Computed values

With PBE0-D3(BJ)/SMD//B3LYP-D4 with no outer waters, we obtain for the conversion of [Cu(H<sub>2</sub>O)<sub>4</sub>]⁺ plus C<sub>7</sub>H<sub>6</sub>N<sub>2</sub> to [Cu(C<sub>7</sub>H<sub>6</sub>N<sub>2</sub>)(H<sub>2</sub>O)<sub>2</sub>]⁺ plus 2 H<sub>2</sub>O in aqueous medium (ligand, in any protonation state: benzimidazole) (remark: the same calculation in ωB97M-V/SMD missed its lab check; the method's mean absolute error on like measurements is 8.8 log units) a log10 of the stability constant at 25 °C of 8.1. With ωB97M-V/SMD//B3LYP-D4 with 12 explicit outer waters, we obtain for the displacement of 2 H<sub>2</sub>O from [Mg(H<sub>2</sub>O)<sub>6</sub>]²⁺(aq) by C<sub>3</sub>H<sub>2</sub>O<sub>4</sub>²⁻(aq) to form [Mg(C<sub>3</sub>H<sub>2</sub>O<sub>4</sub>)(H<sub>2</sub>O)<sub>4</sub>](aq) (ligand, in any protonation state: malonate) (remark: this method missed its lab check; the method's mean absolute error on like measurements is 1.8 log units) a log10 of the stability constant at 25 °C of 3.7 and a ΔG° of reaction at 25 °C of -21.3 kJ mol⁻¹. With LC-ωPBE-D3(BJ)/SMD//B3LYP-D4 with no outer waters, we obtain for [Zn(H<sub>2</sub>O)<sub>6</sub>]²⁺ + C<sub>3</sub>H<sub>3</sub>N<sub>2</sub>⁻ = [Zn(C<sub>3</sub>H<sub>4</sub>N<sub>2</sub>)(OH)(H<sub>2</sub>O)<sub>3</sub>]⁺ + 2 H<sub>2</sub>O (aqueous) (ligand, in any protonation state: pyrazole) (remark: the same calculation in ωB97M-V/SMD missed its lab check; the method's mean absolute error on like measurements is 8.8 log units) a log10 of the stability constant at 25 °C of 16.6. Calculations on [Cr(NH<sub>3</sub>)<sub>4</sub>(H<sub>2</sub>O)<sub>2</sub>]³⁺(aq) + NH<sub>3</sub>(aq) ⇌ [Cr(NH<sub>3</sub>)<sub>5</sub>(H<sub>2</sub>O)]³⁺(aq) + H<sub>2</sub>O with r2SCAN-D4/SMD//B3LYP-D4 with 12 explicit outer waters (remark: the same calculation in ωB97M-V/SMD missed its lab check; the method's mean absolute error on like measurements is 1.9 log units) yield a log10 of the stability constant at 25 °C of 3.9. Calculations on C<sub>3</sub>H<sub>4</sub>N<sub>2</sub> binding to [Zn(H<sub>2</sub>O)<sub>6</sub>]²⁺ in water (giving [Zn(C<sub>3</sub>H<sub>4</sub>N<sub>2</sub>)(H<sub>2</sub>O)<sub>5</sub>]²⁺ + H<sub>2</sub>O) (ligand, in any protonation state: imidazole) with ωB97M-V/C-PCM//B3LYP-D4 with no outer waters (remark: the same calculation in ωB97M-V/SMD missed its lab check) yield a log10 of the stability constant at 25 °C of 3.2. Calculations on the complexation reaction [La(H<sub>2</sub>O)<sub>9</sub>]³⁺ + SO<sub>4</sub>²⁻ = [La(SO<sub>4</sub>)(H<sub>2</sub>O)<sub>7</sub>]⁺ + 2 H<sub>2</sub>O in water (ligand, in any protonation state: sulfate) with ωB97M-V/SMD//B3LYP-D4 with no outer waters (remark: this method missed its lab check; the method's mean absolute error on like measurements is 8.1 log units) yield a log10 of the stability constant at 25 °C of 10.6 and a ΔG° of reaction at 25 °C of -60.7 kJ mol⁻¹. With r2SCAN-D4/SMD//B3LYP-D4 with no outer waters, we obtain for the ligand-exchange equilibrium [Ce(H<sub>2</sub>O)<sub>8</sub>]³⁺ + C<sub>6</sub>H<sub>4</sub>O<sub>2</sub>²⁻ ⇄ [Ce(C<sub>6</sub>H<sub>4</sub>O<sub>2</sub>)(H<sub>2</sub>O)<sub>7</sub>]⁺ + H<sub>2</sub>O in aqueous medium (ligand, in any protonation state: catecholate) (remark: the same calculation in ωB97M-V/SMD missed its lab check; the method's mean absolute error on like measurements is 8.8 log units; Ce's f orbital was held fixed, which can move it by several kJ/mol) a log10 of the stability constant at 25 °C of 25.1. With r2SCAN-D4/SMD//B3LYP-D4 with 12 explicit outer waters, we obtain for the aqueous equilibrium [Ru(H2O)6]³⁺ + C7H6N2 ⇌ [Ru(C7H6N2)(H2O)5]³⁺ + H2O (ligand, in any protonation state: benzimidazole) (remark: the same calculation in ωB97M-V/SMD missed its lab check; the method's mean absolute error on like measurements is 1.9 log units) a log10 of the stability constant at 25 °C of 9.1. With PBE0-D3(BJ)/SMD//B3LYP-D4 with no outer waters, we obtain for the aqueous equilibrium [CdCl3(H2O)3]⁻ + Cl⁻ ⇌ [CdCl4]²⁻ + 3 H2O (remark: the same calculation in ωB97M-V/SMD missed its lab check; the method's mean absolute error on like measurements is 8.8 log units) a log10 of the stability constant at 25 °C of 11.6. Calculations on the aqueous equilibrium [Ce(H2O)9]⁴⁺ + HPO4²⁻ ⇌ [Ce(H2PO4)(OH)(H2O)6]²⁺ + 2 H2O (ligand, in any protonation state: phosphate) with LC-ωPBE-D3(BJ)/SMD//B3LYP-D4 with no outer waters (remark: the same calculation in ωB97M-V/SMD missed its lab check; the method's mean absolute error on like measurements is 8.8 log units) yield a log10 of the stability constant at 25 °C of 33.1. With PBE0-D3(BJ)/SMD//B3LYP-D4 with 12 explicit outer waters, we obtain for the aqueous equilibrium [Ga(H2O)6]³⁺ + C2H2N3⁻ ⇌ [Ga(C2H3N3)(OH)(H2O)4]²⁺ + H2O (ligand, in any protonation state: 1,2,3-triazole) (remark: the same calculation in ωB97M-V/SMD missed its lab check; the method's mean absolute error on like measurements is 2.2 log units) a log10 of the stability constant at 25 °C of 7.2. Calculations on the aqueous equilibrium [BiCl4(H2O)2]⁻ + Cl⁻ ⇌ [BiCl5(H2O)]²⁻ + H2O with r2SCAN-D4/SMD//B3LYP-D4 with no outer waters (remark: the same calculation in ωB97M-V/SMD missed its lab check; the method's mean absolute error on like measurements is 8.8 log units) yield a log10 of the stability constant at 25 °C of 5.3.